1. TaMoSe3Te (No. 156): DFT (LDA) (remark: doubtful) density of states within about 0.4 eV of the Fermi level 0.467 states/eV per atom
2. C15 CaIr2 (Fd-3m): DFT (PBE) density of states within about 0.4 eV of the Fermi level 0.888 states/eV per atom
3. HfZrN2 (No. 187), Ti-for-Zr substitution (TiZr), 1-in-9 replacement: vdW-DF-C09 density of states within about 0.4 eV of the Fermi level 0.262 states/eV per atom
4. Nb2WV3C3 (R3): DFT (PBEsol) (remark: doubtful: the average over energy may be far from the value at the Fermi level itself, and can even change the other way) density of states within about 0.4 eV of the Fermi level 0.509 states/eV per atom
5. Nb3MoS8 (No. 8): rev-vdW-DF2 density of states within about 0.4 eV of the Fermi level 0.538 states/eV per atom
6. TaSi3C2Ge2 (No. 6): DFT (PBEsol) density of states within about 0.4 eV of the Fermi level 0.216 states/eV per atom
7. Fe2CoMn2 (I4mm), Cu substituting for Mn (8-fold site), 1 in 10: DFT (PBEsol) density of states within about 0.4 eV of the Fermi level 1.138 states/eV per atom, spin polarisation near the Fermi level 36.55 %, net spin moment of the cell 42.6 μB, largest spin moment on one atom 2.395 μB
8. HfAuGa (No. 187), (11-20) facet, 8.9-Å-thick slab: DFT (PBE) density of states within about 0.4 eV of the Fermi level 0.765 states/eV per atom
9. NbSiP (P4/nmm): DFT (r2SCAN) density of states within about 0.4 eV of the Fermi level 0.206 states/eV per atom
10. RuIr3O8 (No. 65), neutral O vacancy defect (VO) (site 2 of 3), 24-atom supercell: DFT (PBE) density of states within about 0.4 eV of the Fermi level 0.495 states/eV per atom
11. In2GaSb3 (P3m1): DFT (PBE) (remark: doubtful) density of states within about 0.4 eV of the Fermi level 0.043 states/eV per atom
12. NbWS2Se2 (No. 187), neutral Se vacancy defect (VSe), 24-atom supercell: PBE+D3(BJ) (remark: doubtful) density of states within about 0.4 eV of the Fermi level 0.453 states/eV per atom
13. TaWMoP3 (No. 156): DFT (PBE) density of states within about 0.4 eV of the Fermi level 0.407 states/eV per atom
14. TiIn3O6 (No. 146): DFT (r2SCAN) density of states within about 0.4 eV of the Fermi level 0.267 states/eV per atom, spin polarisation near the Fermi level 57.16 %, largest spin moment on one atom 0.321 μB
15. TaNbCo6 (No. 123): MS2 density of states within about 0.4 eV of the Fermi level 0.623 states/eV per atom
16. Co3NiSi2 (Pm): DFT (PBEsol) density of states within about 0.4 eV of the Fermi level 0.885 states/eV per atom, spin polarisation near the Fermi level -10.48 %, largest spin moment on one atom 0.393 μB